Computed values

Q: What does DFT-PBEsol give for the (0001) facet of dhcp aluminium (4.7 Å film) (remark: doubtful)?
A: The density of electronic states g(E) within roughly 0.2 eV on either side of the Fermi level is 0.468 states/eV per atom.

Task: estimate the r²SCAN+D3(BJ) result for Ga2TeSe [P63mc] (remark: doubtful).
Answer: electron effective mass 0.14 m_0

Task: estimate the DFT (LDA) result for a neutral arsenic self-interstitial in tetragonal InGaAs2 [P-4m2] (24-atom cell, from the pure elements) (remark: doubtful: it includes the strain energy of another functional's geometry).
Answer: ΔE_f 2.4 eV

Task: estimate the DFT-PBEsol result for monoclinic Pb3ZrHf2O9 [Cm].
Answer: formation energy from the elements -2.6 eV/atom

Q: What does DFT-PBE give for the (001) facet of C54 titanium digermanide (13.2 Å film)?
A: The work function is 4.1 eV.

Q: What does PET-OMat-S (machine-learned potential) give for orthorhombic RuCo2NiSi8 [Pmmm]?
A: The incompressibility is 154 GPa.

Q: What does DFT-r2SCAN give for the (0001) facet of tellurium-I (11.9 Å film)?
A: The work function is 5.5 eV.
In experiments on Te (A8, P3121), the work function is 4.76 eV (photoelectric).

Q: What does DFT-r2SCAN give for the (100) facet of monoclinic TaWSi4 [C2/m] (16.0 Å film) (remark: doubtful: it includes the strain energy of another functional's geometry)?
A: The E_surf is 2.3 J/m².